the reaction CH3F* → CH3* + F* on Ir(100); harmonic transition-state theory on RPBE//rev-vdW-DF2 (remark: the reactant is unbound in this method, so this means little); log10 of the forward rate coefficient in s⁻¹ at 200 °C -4.6; log10 of the forward rate coefficient in s⁻¹ at 300 °C -1.6; log10 of the forward rate coefficient in s⁻¹ at 400 °C 0.5
the reaction N2H4* → NH2NH* + H* on Ru(10-15) precovered with 8.9 NH per nm², 1.35 nm² cell; harmonic transition-state theory on r2SCAN+rVV10//rev-vdW-DF2 (remark: the same calculation in rev-vdW-DF2 missed its lab check on clean surfaces' barriers); log10 of the forward rate coefficient in s⁻¹ at 200 °C 6.3; log10 of the forward rate coefficient in s⁻¹ at 300 °C 7.3; log10 of the forward rate coefficient in s⁻¹ at 400 °C 8.1; log10 of the backward rate constant in site⁻¹ s⁻¹ at 300 °C and unit coverages 5.1
the reaction Rh(C2H4)2(Cp)* + O* → Rh(C2H4)2* + cyclo[CH(O)CHCHCHCH]* on Rh(111) precovered with 5.1 O per nm², 1.57 nm² cell; harmonic transition-state theory on optB88-vdW//rev-vdW-DF2 (remark: the same calculation in rev-vdW-DF2 missed its lab check on clean surfaces' barriers; only an estimate, as no saddle converged; may be too fast, as any rise to the separated fragments isn't counted); log10 of the site-normalized forward rate constant in s⁻¹ at unit coverages, 200 °C -1.8; log10 of the site-normalized forward rate constant in s⁻¹ at unit coverages, 300 °C 0.8; log10 of the site-normalized forward rate constant in s⁻¹ at unit coverages, 400 °C 2.7
the reaction CH3OH* → CH2OH* + H* on Mo(110) precovered with 1.8 CH2CHCHCH2 per nm², 1.12 nm² cell; harmonic transition-state theory on rev-vdW-DF2 (remark: this method missed its lab check on clean surfaces' barriers; the layer has a lower arrangement that the search missed); log10 of the forward rate coefficient in s⁻¹ at 200 °C 5.8; log10 of the forward rate coefficient in s⁻¹ at 300 °C 6.9; log10 of the forward rate coefficient in s⁻¹ at 400 °C 7.7; log10 of the backward rate constant in site⁻¹ s⁻¹ at 300 °C and unit coverages -0.1
the reaction Ni(iPr-amd)* + H* → Ni* + HiPr-amd* on Al-terminated NiAl(100), HiPr-amd: N,N'-diisopropylacetamidine, iPr-amd: N,N'-diisopropylacetamidinate; harmonic transition-state theory on rev-vdW-DF2 (remark: this method missed its lab check on barriers); log10 of the site-normalized forward rate constant in s⁻¹ at unit coverages, 200 °C -1.3; log10 of the site-normalized forward rate constant in s⁻¹ at unit coverages, 300 °C 1.3; log10 of the site-normalized forward rate constant in s⁻¹ at unit coverages, 400 °C 3.1; log10 of the backward rate constant in site⁻¹ s⁻¹ at 300 °C and unit coverages 4.9
reaction Co(CH$_3$N(CH$_3$)CH$_2$CHN(CH$_3$)CH$_3$)Cl$_2$* → CoCl$_2$* + CH$_3$N(CH$_3$)CH$_2$CHN(CH$_3$)CH$_3$* on Co/Si-terminated CoSi$_2$(110); harmonic transition-state theory on r2SCAN+rVV10//rev-vdW-DF2 (remark: the same calculation in rev-vdW-DF2 missed its lab check on barriers; the barrier may be too low, as DFT didn't follow the whole path); log10 of the forward rate coefficient in s⁻¹ at 200 °C 8.9; log10 of the forward rate coefficient in s⁻¹ at 300 °C 9.7; log10 of the forward rate coefficient in s⁻¹ at 400 °C 10.2; log10 of the backward rate constant in site⁻¹ s⁻¹ at 300 °C and unit coverages 2.8